r²SCAN ΔSCF on r²SCAN+rVV10 geometries run on (-111)-oriented monoclinic HfO2 after surface hydroxylation (2.3 × 10¹⁴ terminal and 2.3 × 10¹⁴ bridging OH groups/cm²), Hf atom (in HHfI2O; bonded to O and 2 I, and to 3 O of the surface) of the adsorbed product of the step O-HfI3* + H2O → O-HfI2(OH)* + HI (earlier: HfI4 binds at O-H and loses I as HI), surface coverage 0.76 nm⁻² (remark: its lab check passed, but had no case like this; its calibration, in a metal, may not carry over; the product may have lower forms; less sure for a transition metal in a compound) finished: Hf 4f7/2 core-electron binding energy (CEBE) from the adsorbate-free substrate's vacuum level on a scale anchored to one measured line = 21.86 eV
HSE06 ΔSCF on r²SCAN+rVV10 geometries run on amorphous Al2O3 with 7.2 OH per nm², Hf atom (bonded to 10 C and 2 Cl, and to O of the surface) of intact adsorbed HfCp2Cl2, coverage 0.90 per nm² (remark: its lab check passed, but had no case like this; one small patch, and a learned potential made the glass; the surface is metastable, as it has a lower form; its calibration, in a metal, may not carry over; less sure for a transition metal in a compound) finished: Hf 4f7/2 core-electron binding energy (CEBE) from the adsorbate-free substrate's vacuum level on a scale anchored to one measured line = 21.57 eV
PBEsol ΔSCF on r²SCAN+rVV10 geometries run on (0001)-oriented β-Si3N4 with surface concentrations of 6.0 × 10¹⁴ NH2/cm² and 6.0 × 10¹⁴ NH/cm², Hf atom (in C9H24HfN3; bonded to 3 N, and to 2 N of the surface) of the adsorbed product of the step N-H* + Hf(NEtMe)4 → N-Hf(NEtMe)3* + HNEtMe, surface coverage 0.67 nm⁻² (remark: its lab check passed, but had no case like this; its calibration, in a metal, may not carry over; the product may have lower forms; less sure for a transition metal in a compound) finished: Hf 4f7/2 core-electron binding energy (CEBE) from the adsorbate-free substrate's vacuum level on a scale anchored to one measured line = 18.94 eV
PBEsol ΔSCF on r²SCAN+rVV10 geometries run on amorphous SiO2 with 4.1 Si-CH3 per nm², Hf atom (in HfI3; bonded to 3 I, and to O of the surface) of reacted HfI4 (split into HfI3 (on O) and I (on Si)), coverage 0.69 per nm² (remark: its lab check passed, but had no case like this; one small patch, and a learned potential made the glass; its calibration, in a metal, may not carry over; other products may be lower; less sure for a transition metal in a compound) finished: Hf 4f7/2 core-electron binding energy (CEBE) from the adsorbate-free substrate's vacuum level on a scale anchored to one measured line = 21.75 eV
HSE06 ΔSCF on r²SCAN+rVV10 geometries run on (2×1)-reconstructed Si(100) surface with each dimer atom capped by one H, Hf atom (in Cl3Hf; bonded to 3 Cl, and to Si of the surface) of the adsorbed product of the step Si-H* + HfCl4 → Si-HfCl3* + HCl, surface coverage 0.85 nm⁻² (remark: its lab check passed, but had no case like this; its calibration, in a metal, may not carry over; the product may have lower forms; less sure, as electrons probably drifted into a level that the hole pulls down; less sure for a transition metal in a compound) finished: Hf 4f7/2 core-electron binding energy (CEBE) from the adsorbate-free substrate's vacuum level on a scale anchored to one measured line = 21.65 eV
HSE06 ΔSCF on r²SCAN+rVV10 geometries run on clean wurtzite ZnO(10-10), Hf atom (in Cl3Hf; bonded to 3 Cl, and to 2 O of the surface) of the adsorbed product of the step HfCl4 → HfCl3* + Cl*, surface coverage 0.75 nm⁻² (remark: its lab check passed, but had no case like this; its calibration, in a metal, may not carry over; the product may have lower forms; less sure, as electrons probably drifted into a level that the hole pulls down; less sure for a transition metal in a compound) finished: Hf 4f7/2 core-electron binding energy (CEBE) from the adsorbate-free substrate's vacuum level on a scale anchored to one measured line = 22.72 eV